Within PBEsol, a (010) surface slab of nickel monosilicide (thickness ≈ 8 Å, Pt substituted for the outermost Ni) is found to have a work function of 5.1 eV.